DFT results

FrMnF$_4$ [P4/n]
functional: r2SCAN+U
Mn–F nearest-neighbor distance: 1.83 Å
Fr–F nearest-neighbor distance: 3.12 Å